La7NiRh4 (space group Cm) was studied in r2SCAN, where its number of 4d electrons per rhodium atom in filled states equals 8.4 and its Rh 4d-band center vs. E_F (occupied states) equals -2.50 eV.
Ce2Sb (space group I4/mmm) was studied in r2SCAN+rVV10, where its number of 5p electrons per antimony atom in filled states equals 3.6 and its Sb 5p-band center vs. E_F (occupied states) equals -2.59 eV.
Within r2SCAN, CaMn2Ge2 (space group I4/mmm) is found to have a number of 3d electrons per manganese atom in filled states of 5.6, a Mn 3d-band center vs. E_F (occupied states) of -3.23 eV, a number of 4s electrons per germanium atom in filled states of 1.5, a Ge 4s-band center vs. E_F (occupied states) of -9.15 eV, a number of 4p electrons per germanium atom in filled states of 3.7 and a Ge 4p-band center vs. E_F (occupied states) of -3.02 eV.
K2PtH4 (space group P42/mnm) was studied in r2SCAN, where its number of 3p electrons per potassium atom in filled states equals 6.0, its centre of gravity of the occupied K 3p states with respect to the top of the valence band equals -12.35 eV, its number of 5d electrons per platinum atom in filled states equals 9.1, its centre of gravity of the occupied Pt 5d states with respect to the top of the valence band equals -0.83 eV, its number of 1s electrons per hydrogen atom in filled states equals 1.3 and its centre of gravity of the occupied H 1s states with respect to the top of the valence band equals -1.89 eV.